| Crystal | Symmetry | Functional | Energy of formation [eV/atom] | measured |
|---|---|---|---|---|
| MgNd2O6Sn | P21/c | r2SCAN+rVV10 | -3.1 | - |
| Mn3Si | Fm-3m | r2SCAN meta-GGA | -0.2 | formation enthalpy = -25.6 kcal/mol (298 K) |
| ordered BaZr0.75Ti0.25O3 | P4/mmm | r2SCAN+rVV10 | -3.6 | - |
| Cl9Nb3Rb2 | C2/m | r2SCAN meta-GGA | -1.8 | - |
| NaEuOsH6 | F-43m | r2SCAN meta-GGA | -0.4 | - |
| AsB15Cu16Se32 | I-4 | r2SCANh | -0.2 | - |
| ordered HgTe0.75S0.25 | P-4m2 | r2SCAN+rVV10 | -0.2 | - |
| CuBC4N4 | P-43m | HSE06 hybrid DFT | 0.2 | - |